Formula; Case; Functional; Remark; Quadrupole coupling C_Q of ⁷¹Ga [MHz]
a-InGaZnO₄ model prepared by cooling at 270 K/ps; Ga atom (bonded to 5 O at 1.87 to 2.10 Å), melt-quench model no. 7, without defects; r²SCAN with semicore states; "such values missed their lab check; a learned potential made the glass"; -13.6
am-Ga₂O₃; "Ga atom (bonded to 5 O; 2.39 Å from the defect) at an O vacancy (charge +2; the missing O was bonded to 3 Ga; nearest metals Ga at 2.1 Å, Ga at 2.4 Å, Ga at 3.0 Å, Ga at 3.2 Å and Ga at 3.5 Å)"; LAK on r²SCAN geometries; "such values missed their lab check; a learned potential made the glass; the structure isn't a minimum in HSE06; includes a lasting rearrangement of the glass"; 20.7